When GeWF6 (No. 148) is calculated with r²SCAN+U, the hole effective mass in the ab plane is 7.8 m0 and the effective hole mass along the crystallographic c axis is 13 m0. When FeGaRuO6 (P-31c) is calculated with r²SCAN+U, the mean Fe Bader volume is 7.8 Å3, the mean Ga Bader volume is 6.7 Å3, the mean Ru Bader volume is 9.2 Å3 and the mean O Bader volume is 11.4 Å3. When La3Ir8In (R3m) is calculated with DFT (r2SCAN), the unscreened Drude plasma frequency ħω_p is 2.54 eV, the energy of the lowest-lying plasmon is 13.16 eV, the plasmonic figure of merit −ε′/ε″ at 633 nm is 0.37, the solar absorptivity of the opaque material is 36 %, the daylight transmission at 10 nm thickness is 17 % and the hyperbolic bandwidth is 0.00 eV. We ran DFT (r2SCAN) on ZrIrPdZn (I-4m2) and found that its mean Bader charge on zirconium atoms is 1.76 e, its mean Bader charge on iridium atoms is -1.33 e, its mean Bader charge on palladium atoms is -0.69 e and its mean Bader charge on zinc atoms is 0.26 e. When CsSrLaBr6 (No. 163) is calculated with r²SCAN+rVV10, the magnitude of the Sr quadrupole coupling constant is 1.52 MHz, the highest NQR transition frequency for Sr is 0.254 MHz, the Vzz(La) is -1.02 ×10²¹ V/m², the asymmetry parameter η of the La EFG tensor is 0.00, the magnitude of the La quadrupole coupling constant is 5.08 MHz and the highest NQR transition frequency for La is 1.09 MHz. When Y4SiN3 (No. 194) is calculated with DFT (r2SCAN), the Y-4d N(EF) per eV per Y atom is 0.20, the Si-3p N(EF) per eV per Si atom is 0.24 and the N-2p N(EF) per eV per N atom is 0.012. When ordered Hf0.5Zr0.5P (No. 186) is calculated with DFT (r2SCAN), the small-sphere absorption in water over the 400–700 nm range is 18 μm²/μm³ and the small-sphere absorption in water over the 700–1350 nm range is 5.2 μm²/μm³. When AcAlSeO6 (No. 149) is calculated with DFT (r2SCAN), the effective mass of electrons is 0.63 m0.